Computed values

DFT (PBE) run on tetragonal Pb2HfTiO6 (space group I4mm, tetragonal) (remark: doubtful: the cell and its end members may not have kept one structure) finished: energy relative to the composition-weighted average of PbTiO3 and PbHfO3 in their P4mm forms = 17.31 meV atom⁻¹